Calculated properties

Ba2PrRuO6 (space group P4/mmm), +4.5% uniaxial strain along [100], other dimensions held by PBEsol+DMFT -> largest local d moment surviving at long times in the paramagnet 2.254 μB, max. d-shell μ_inst 2.589 μB